Simulation summary

compound  case  method  remark  relative energy (polar phase set to zero) [meV per 4-atom cell]
single-layer GeS with the SnS-type structure  at +4% biaxial strain, in a form with the polar displacement turned along the zigzag axis, on the polar form's lattice  LDA  not checked against measurements  127.29
an SnS-type monolayer of SnSe  at +2% biaxial strain, in a form with the polar displacement turned along the zigzag axis, on the polar form's lattice  r2SCAN+rVV10  not checked against measurements  102.37